Within DFT-HSE06, HfN (space group P6_3/mmc, No. 194) is found to have a D(E) averaged from about 0.2 eV below to about 0.2 eV above EF of 0.101 states/eV per atom.
Within DFT-HSE06, Ga3InAsSb3 (space group Cm, No. 8) is found to have a D(E) averaged from about 0.2 eV below to about 0.2 eV above EF of 0.348 states/eV per atom.
Ir5Cr (space group P4/mmm, No. 123) was studied in DFT-HSE06, where its D(E) averaged from about 0.2 eV below to about 0.2 eV above EF equals 0.633 states/eV per atom.
Within HISS, the (010) surface of VIr5 (space group Cmmm) (11.4 Å film) is found to have a D(E) averaged from about 0.2 eV below to about 0.2 eV above EF of 0.610 states/eV per atom.
Within DFT-HSE06, the (100) surface of HfCoSi (space group I4/mmm) (9.2 Å film) is found to have a D(E) averaged from about 0.2 eV below to about 0.2 eV above EF of 0.426 states/eV per atom.
the AlZn4Cu4 (1 1 0) surface (space group I4/mmm, No. 139) (film 11.0 angstroms in thickness) was studied in DFT (LDA) (remark: doubtful), where its D(E) averaged from about 0.2 eV below to about 0.2 eV above EF equals 0.265 states/eV per atom.
Within r2SCAN+D3(BJ)-ATM, the Zn2Rh2Y (1 0 1) surface (space group P4/mbm, No. 127) (film 11.2 angstroms in thickness) is found to have a D(E) averaged from about 0.2 eV below to about 0.2 eV above EF of 0.376 states/eV per atom.
Within DFT-HSE06, the Rh4LaGe2 (0 0 1) surface (space group P4_2/mnm, No. 136) (film 9.7 angstroms in thickness) is found to have a D(E) averaged from about 0.2 eV below to about 0.2 eV above EF of 0.649 states/eV per atom.
the Zn2Zr3La2 (11-20) surface (space group R3m, No. 160) (film 12.7 angstroms in thickness) was studied in r2SCAN+SOC, where its D(E) averaged from about 0.2 eV below to about 0.2 eV above EF equals 0.925 states/eV per atom.
the Bi4PdRh (1 0 1) surface (space group P4/mmm, No. 123) (film 7.7 angstroms in thickness) was studied in DFT-r2SCAN, where its D(E) averaged from about 0.2 eV below to about 0.2 eV above EF equals 0.515 states/eV per atom.
the AlRu2W (1 1 0) surface (space group P4/mmm, No. 123) (film 4.2 angstroms in thickness) was studied in DFT-PBEsol, where its D(E) averaged from about 0.2 eV below to about 0.2 eV above EF equals 0.694 states/eV per atom.
InBiS2 (space group C2/m) was studied in DFT-PBEsol, where its D(E) averaged from about 0.2 eV below to about 0.2 eV above EF equals 0.144 states/eV per atom.
Within MS0, AlAg2Pd2 (space group I4/mmm, No. 139) is found to have a D(E) averaged from about 0.2 eV below to about 0.2 eV above EF of 0.257 states/eV per atom.
Within HSE12, Ti2Pt3 (space group Cmcm) is found to have a D(E) averaged from about 0.2 eV below to about 0.2 eV above EF of 0.375 states/eV per atom.
Within BEEF-vdW, the PtCo (11-20) surface (space group R3m, No. 160) (film 5.3 angstroms in thickness) is found to have a D(E) averaged from about 0.2 eV below to about 0.2 eV above EF of 1.205 states/eV per atom, a spin polarization near the Fermi level of -49.18 % and a maximum atom-resolved spin moment of 2.059 μ_B.
Within DFT-PBEsol, the Pd2RuSc3 (1 1 0) surface (space group P4/mmm, No. 123) (film 9.1 angstroms in thickness) is found to have a D(E) averaged from about 0.2 eV below to about 0.2 eV above EF of 0.658 states/eV per atom.
The (10-10) surface of Y3AsS2 (space group P-3m1) (13.6 Å film) was studied in DFT (LDA), where its D(E) averaged from about 0.2 eV below to about 0.2 eV above EF equals 0.448 states/eV per atom.
A (100) surface slab of SnInAu2 (thickness ≈ 8 Å, indexed as {11-20} in the underlying hexagonal cell, Sb substituted for the outermost In) was studied in BEEF-vdW, where its D(E) averaged from about 0.2 eV below to about 0.2 eV above EF equals 0.440 states/eV per atom.
Within DFT (LDA), the (100) surface of V7Si (space group I4/mmm) (4.2 Å film) is found to have a D(E) averaged from about 0.2 eV below to about 0.2 eV above EF of 1.180 states/eV per atom.
A (11-20) film of Ti2SnN (about 8 Å thick (on the ordered crystal's own axes), with Ge for the outermost Sn) was studied in DFT-PBEsol, where its D(E) averaged from about 0.2 eV below to about 0.2 eV above EF equals 0.630 states/eV per atom, its spin polarization near the Fermi level equals -2.31 % and its maximum atom-resolved spin moment equals 0.044 μ_B.
Within MS0, PtTaSe3Te (space group Cm, No. 8) is found to have a D(E) averaged from about 0.2 eV below to about 0.2 eV above EF of 0.531 states/eV per atom.
Within r2SCAN+rVV10, the AuCo2Sc4 (0001) surface (space group R-3m, No. 166) (film 7.1 angstroms in thickness) is found to have a D(E) averaged from about 0.2 eV below to about 0.2 eV above EF of 0.766 states/eV per atom.
Within DFT-HSE06, the Ni3Fe2Mn (1 0 1) surface (space group P4/mmm, No. 123) (film 9.5 angstroms in thickness) is found to have a D(E) averaged from about 0.2 eV below to about 0.2 eV above EF of 0.351 states/eV per atom, a spin polarization near the Fermi level of -32.60 % and a maximum atom-resolved spin moment of 4.057 μ_B.
Within DFT-r2SCAN, the (001) surface of TiTaB3 (space group Cmcm) (10.7 Å film) is found to have a D(E) averaged from about 0.2 eV below to about 0.2 eV above EF of 0.287 states/eV per atom.
Within DFT (LDA), LaNb2Al4 (space group I4/mmm) is found to have a D(E) averaged from about 0.2 eV below to about 0.2 eV above EF of 0.845 states/eV per atom.
The (110) surface of TiTaIr2 (space group P4/mmm) (6.1 Å film) was studied in DFT-r2SCAN, where its D(E) averaged from about 0.2 eV below to about 0.2 eV above EF equals 0.809 states/eV per atom.
Within DFT-PBEsol, V2TiC2 (space group R-3m, No. 166) is found to have a D(E) averaged from about 0.2 eV below to about 0.2 eV above EF of 0.357 states/eV per atom, a G_VRH of 141.3 GPa, a VRH Young's modulus of 354.1 GPa, a C11 of 459.6 GPa, a C12 of 119.9 GPa and a C13 of 130.9 GPa.
the AuZr2B2 (1 1 0) surface (space group Cmmm, No. 65) (film 6.1 angstroms in thickness) was studied in DFT-HSE06, where its D(E) averaged from about 0.2 eV below to about 0.2 eV above EF equals 0.494 states/eV per atom.
the SnZn3Ca4 (10-10) surface (space group R-3m, No. 166) (film 7.5 angstroms in thickness) was studied in DFT-HSE06, where its D(E) averaged from about 0.2 eV below to about 0.2 eV above EF equals 0.567 states/eV per atom.
Within DFT-r2SCAN, a (100) surface slab of InSrN (film thickness ~10 Å, plane indexed on the ordered lattice, Ag replacing the outermost In atoms) is found to have a D(E) averaged from about 0.2 eV below to about 0.2 eV above EF of 0.655 states/eV per atom.
MnNi3 (space group I4/mmm) was studied in DFT-r2SCAN, where its D(E) averaged from about 0.2 eV below to about 0.2 eV above EF equals 0.593 states/eV per atom, its spin polarization near the Fermi level equals -60.78 % and its maximum atom-resolved spin moment equals 3.615 μ_B. In experiments on MnNi3 (Pm-3m), the ordered moment is 3.2 μB (for Mn, ordered alloy).
the rhombohedral Ni3Se2 (0001) surface (film 14.2 angstroms in thickness) was studied in v2-sregTM, where its D(E) averaged from about 0.2 eV below to about 0.2 eV above EF equals 0.713 states/eV per atom.